Within RPBE at r2SCAN's lattice, nitrogen at an interstitial site in diamond cubic Si [Fd3̄m] (charge 0, Cs symmetry, local vibrational mode: the 2nd highest of 4) is found to have an ω_harm (64-site cell, 1 k-point) of 735 cm^-1.
The band of the Si-N stretch of NH bonded to Hf and Si (mixed with the motion of the slab's own bonds; one mode per cell) at the reacting site after the step N-H* + HfCl4 → N-HfCl3* + HCl on NH₂-terminated α-cristobalite SiO₂(101) (4.9 NH₂/nm²) (in-plane cell area of 1.6 nm²) was studied in rev-vdW-DF2 (remark: such values missed their lab check in r2SCAN+rVV10; one of several forms of this termination; the product may have lower forms), where its ν̃_harm equals 915 cm^-1.
Within GGA-PBEsol, the band of the umbrella of CH3 bonded to Si (2 modes per cell) at the reacting site after the step N-H* + SiMe3Cl → N-SiMe2Cl* + CH4 on NH₂/NH-terminated β-Si₃N₄(0001) (6.0 NH₂ nm⁻², 6.0 NH nm⁻²) (in-plane cell area of 1.5 nm²) (remark: such values missed their lab check in r2SCAN+rVV10; the product may have lower forms) is found to have an intensity-weighted average harmonic wavenumber of 1205 cm^-1.